Calculated properties

| formula | space group | system | theory | remark | result |
|---|---|---|---|---|---|
| TaSi$_{2}$ | P6$_{2}$22, no. 180 | gold diffusion via vacancies, Si-site substitutional–vacancy pair, vacancy also on the Si site | optB86b-vdW on r2SCAN geometries | not checked against measurements | vacancy–solute binding energy, positive for attraction 0.04 eV |
| perovskite SrTiO3 with 1 Ga for Ti and 1 Ta for Ti in 8 formula units | - | lowest arrangement found, stress-free, space group R3, pseudocubic axes a ≤ b ≤ c | PBEsol | not checked against measurements; functionals disagree on whether it's polar; omits the quantum motion that keeps real SrTiO3 non-polar; includes local shifts around the defects | avg. Ti polar shift ∥ a 0.041 Å; polar displacement parallel to b averaged over titanium sites 0.041 Å; mean Ti polar displacement ⟨u$_{c}$⟩ 0.041 Å |
| indium gallium oxide (amorphous, 3 In per 1 Ga) | - | O atom (bonded to 2 In and 2 Ga; 3.53 Å from the defect) at interstitial H (charge -1; as a hydroxyl; nearest metals In at 2.4 Å, In at 2.5 Å, In at 2.6 Å, Ga at 2.9 Å and In at 2.9 Å) | r²SCAN | not checked against measurements; a learned potential made the glass; it may ionize in a larger cell; metals trap two of the electrons, and in HSE06 such forms are almost never as stable as charge +1; without the cell's charged background, about 0.2 eV higher per unit of positive charge; with the core hole its sign may differ | initial-state oxygen 1s core-electron binding energy minus its mean value in the film without defects 0.56 eV; initial-state ΔBE(O 1s) vs. the same atom without the defect 0.14 eV |
| gaseous C6H5F | - | name: fluorobenzene | r2SCAN-D4//ωB97X-D3(BJ) | this method's mean absolute error is over its lab check's limit | ionisation energy (vertical) 9.15 eV |
| amorphous Al2O3 with 7.2 OH per nm², carrying the product of Mo(cht)(CO)3 → Mo(cht)(CO)2* + CO | - | reaction Mo(cht)(CO)2* + H2 → MoH(CO)2(cht·H)*, in-plane cell area 1.11 nm², pressure of the gas 10 Pa | transition-state theory on HSE06-D3(BJ)//r2SCAN+rVV10 | not checked against measurements; a higher saddle may lie on the way; one patch of a glass that a learned potential made; the product can fall back, so it assumes a further step that takes 1 s; the slab has a lower form; with estimated vibrations | log10(net TOF / s⁻¹) at 150 °C, without competing reactions -16.0; log10(net TOF / s⁻¹) at 250 °C, without competing reactions -14.9; log10(net TOF / s⁻¹) at 350 °C, without competing reactions -14.2; log10(net TOF / s⁻¹) at 450 °C, without competing reactions -13.6 |
| non-polar orthorhombic (Pbcn) ZrO$_{2}$ with Mo on 12.5% of the cation sites and charge-compensating vacancies on 6.25% of the cation sites | - | 0 GPa, Zr$_{26}$Mo$_{4}$O$_{64}$ quasirandom supercell, single configuration | HSE06 on r2SCAN+rVV10 geometries | not checked against measurements | calculated band gap E$_{g}$ (counting any defect levels) 3.26 eV |
| freestanding (110)-oriented HfO$_{2}$ thin film 8 cation layers thick, cut from the ferroelectric orthorhombic Pca2_1 phase | - | polar axis along c, 4 H$_{2}$O adsorbed on each surface per 36 Å² cell | r2SCAN+rVV10 | not checked against measurements; some molecules are loosely bound and turn easily; sensitive to the arrangement of H; the k-mesh can miss a band edge | electron affinity from the bulk CBM, averaged over both surfaces 1.75 eV |
| InCl(OH)$_{2}$ → In(OH)$_{2}$ + Cl (gas phase) | - | - | PBE0-D3(BJ)//ωB97X-D3(BJ) | not checked against measurements | bond strength (BDE, 0 K) 3.69 eV |
| O vacancy near the interface of HfO$_{2}$/SiO$_{2}$ on the Si(001) substrate | - | 2.7 Å from interface 2 (first SiO$_{2}$/HfO$_{2}$ interface), on the a-HfO$_{2}$ side, 3 Hf in the site's coordination shell | HISS | one site in one model; the same calculation in HSE06 missed its lab check | (+1/0) charge transition level above the Si VBM 0.95 eV |
| asymmetric 52.2° grain boundary (3 -4 0)/(2 -11 10) (Σ75) in CsCl-type OsAl | - | - | LAK + Landauer transport | the same calculation in r2SCAN missed its lab check on pure metals' clean boundaries | RA 1.40 fΩ m²; mean electron reflectance 65.4 %; areal Landauer conductance 0.4675 ×10¹⁵ S/m² |
| gas-phase dissociative electron attachment e⁻ + SeEtCl → SeCl + C2H5⁻ | - | - | B2GP-PLYP-D3(BJ)//ωB97X-D3(BJ) | not checked against measurements | reaction threshold energy from thermochemistry at 0 K 2.89 eV |
| the first transition state in the aqueous cleavage of the Si-O bond of Si(OSiH3)3-OSiH3 (a cluster model of SiO2) by HF | - | 3 further explicit waters, etchant at 1 mol/L, associative path; at this point: Si-F forms and H transfer | ωB97M-V/SMD//B3LYP-D4 | - | Si-O Wiberg bond order (bond to the leaving group) 0.62; central Si atomic charge (IAO) 1.89 e; IAO atomic charge on the departing O atom -1.02 e; forming-bond Si–F Wiberg index 0.25 |
| bare Cu(111) | - | reaction Ru(tmm)(CO)3 → Ru(tmm)(CO)2* + CO* (Ru(tmm)(CO)3 = tricarbonyl(trimethylenemethane)ruthenium) at a full inhibitor layer of 2,2,6,6-tetramethyl-3,5-heptanedione (enol) (bound by Hthd → C11H19O2* + ½ H2; 1.3 per nm²), less one molecule per cell,, 1.48 nm² cell | rev-vdW-DF2//r2SCAN+rVV10 | not checked against measurements; an unconfirmed saddle; the inhibitors move aside, over an unknown barrier | saddle-point energy relative to the isolated reactants -0.21 eV; activation barrier relative to the adsorbed state 0.47 eV; inhibitor-induced shift in transition-state energy (inhibited minus uninhibited surface, each at its best site) -0.14 eV |
| gallium zinc oxide (amorphous, 1 Ga per 5 Zn) | - | Zn atom (neighbours O at 1.88, 1.94 and 2.21 Å; nearest metal Zn at 2.80 Å; 1.83 Å from the defect) at an O vacancy (charge +1; the missing O was bonded to 1 Ga and 2 Zn; nearest metals Ga at 1.8 Å, Zn at 1.8 Å, Zn at 1.8 Å, Zn at 3.1 Å and Zn at 3.4 Å) | r²SCAN | a learned potential made the glass; this form is never the stable one in HSE06 | s-channel spin population in the atom's projector augmented-wave sphere 0.020 electrons; spin-up minus spin-down p occupancy of the atom's PAW sphere 0.026 electrons; l = 2 spin population in the atom's PAW augmentation sphere 0.018 electrons |
| gas-phase reaction Ti(N(CH3)2)4 + cyclo[CH2SiH2CH2SiH2] → Ti(CH2SiH2CH2SiH2N(CH3)2)(N(CH3)2)3 | - | second reactant: a molecular model of a carbosilane ring of two Si; surface modeled: a low-k organosilicate | ωB97M-V//ωB97X-D3(BJ) | not checked against measurements | ΔH of reaction at 298 K -67.8 kJ/mol; Gibbs free energy change for the reaction at 100 °C and 1 bar -1.9 kJ/mol; Gibbs free energy change for the reaction at 200 °C and 1 bar 16.2 kJ/mol; Gibbs free energy change for the reaction at 300 °C and 1 bar 34.2 kJ/mol; Gibbs free energy change for the reaction at 400 °C and 1 bar 52.1 kJ/mol |
| gas-phase reaction [V(NHMe)4]2 → 2 V(NHMe)4 | - | - | PBE0-D3(BJ) | not checked against measurements; a ground state's spin is unsure | 298 K dissociation enthalpy 68.1 kJ/mol; ΔS of reaction at T = 298 K and p = 1 bar 237 J/(mol K) |
| Si0.5Ge0.5(100)-(2×1), with one H on each dimer atom | - | reaction PCl3 → PCl2* + Cl* (opening one of the surface's Si-Ge bonds), 1.22 nm² cell | ωB97M-V//r2SCAN+rVV10 | not checked against measurements; one random arrangement of the alloy | energy of the adsorbed products relative to the separated reactants, with surface annealing -1.08 eV |
| amorphous Si$_{3}$N$_{4}$ surface with 4.3 NH$_{2}$ nm⁻² and 4.3 NH nm⁻² | - | reaction N-H* + Hf(NEtMe)4 → N-Hf(NEtMe)3* + HNEtMe (Hf(NEtMe)4 = tetrakis(ethylmethylamido)hafnium) at a full inhibitor layer of acetylacetone (enol) (bound by Hacac + NH2* → C5H7O2* + NH3; 3.4 per nm²), less one molecule per cell,, surface cell area 1.16 nm² | rev-vdW-DF2//r2SCAN+rVV10 | not checked against measurements; crowded by its periodic images; from a constrained structure, not a true saddle; its edge-sharing tetrahedra may be unusually reactive; one patch of a glass that a learned potential made; the slab has a lower form | activation barrier relative to the adsorbed state 2.68 eV |
| clean Ru(0001) vs. SiOCH modelled as methylated a-SiO$_{2}$ with 2.8 Si-CH$_{3}$/nm² and 1.4 OH/nm² | - | initial uptake of tricarbonyl(1,3-cyclohexadiene)ruthenium after the inhibitor aniline (100 Pa; a full layer wherever it stays), gas-phase precursor at a pressure of 10 Pa | transition-state theory on r2SCAN+rVV10 (no better than guessing on published processes) | this method missed its lab check on sticking probabilities; first steps on ideal surfaces, not a film's selectivity; one patch of a glass that a learned potential made; the limits are for a further step that takes 1 s or no time; the slab may have a lower form; this approach missed its lab check on selectivity; uptake on Ru(0001) is rough; uptake on SiOCH is rough | lower limit of log10 of the uptake-rate ratio Ru(0001)/SiOCH at 150 °C 14.6; lower limit of log10 of the uptake-rate ratio Ru(0001)/SiOCH at 250 °C 13.1; lower limit of log10 of the uptake-rate ratio Ru(0001)/SiOCH at 350 °C 12.0; upper estimate of log10 of the uptake rate on Ru(0001) relative to SiOCH at 150 °C 15.6; upper estimate of log10 of the uptake rate on Ru(0001) relative to SiOCH at 250 °C 15.1; upper estimate of log10 of the uptake rate on Ru(0001) relative to SiOCH at 350 °C 13.5 |
| hydrolysis of the Si-Si bond in SiH(OH)$_{2}$-SiH$_{3}$ (a cluster model of silicon) in aqueous solution | - | microsolvated by 3 additional waters, in pure water, direct adduct-free channel | B3LYP-D4/C-PCM | this method missed its lab check | free-energy increase ΔG at 25 °C between the two states identified by ωB97M-V as setting the barrier 102.8 kJ/mol |
| ZnO | - | point defect $\mathrm{O_{i}}$, lowest-energy configuration for each charge state | HSE06 | not checked against measurements | relaxation volume of the defect with charge +1, electron chemical potential at the VBM 14.5 Å³; relaxation volume at charge +1, Fermi level at the bottom of the conduction band 17.1 Å³; strain derivative of the defect formation energy, dE_f/dε, for biaxial tension in the (001) plane, q = +1, E$_{F}$ at the VBM -161 meV/%; minimum ∂E$_{form}$/∂ε over orientations, uniaxial tension along [100] with lateral relaxation, charge state +1, Fermi level at E$_{v}$ -66 meV/%; strain coefficient of the formation energy (tension positive) for uniaxial loading along [100] with free lateral relaxation, most positive over orientations, charge +1, Fermi level at E$_{V}$ -30 meV/% |
| gaseous Ir(CO)2⁻ | - | singlet, anion of: dicarbonyliridium | ωB97X-D3(BJ) | - | Ir Hirshfeld charge -0.33 e; net Hirshfeld charge of each carbonyl (CO) ligand -0.34 e |
| InGaZnO$_{4}$ (amorphous) | - | O atom (bonded to 2 In and 2 Ga; 3.54 Å from the defect) at interstitial H (charge -1; as a hydroxyl; nearest metals Ga at 2.5 Å, Ga at 2.7 Å, In at 2.7 Å, Zn at 2.7 Å and Ga at 2.8 Å) | LAK on r2SCAN geometries | such values missed their lab check; a learned potential made the glass; it may ionize in a larger cell; metals trap two of the electrons, and in HSE06 such forms are almost never as stable as charge +1; includes a lasting rearrangement of the glass | ¹⁷O quadrupolar coupling constant C_Q 2.62 MHz |
| transition state of the gas-phase ligand exchange IrF6 + SiH3N(CH3)2 → Ir(N(CH3)2)F5 + SiH3F | - | S = 1/2 pathway | ωB97X-D3(BJ) | - | imaginary frequency ν‡ (absolute value) 156 cm-1; net charge of the first reactant fragment from Hirshfeld population analysis -0.29 e; fragment spin population of reactant 1 1.08 |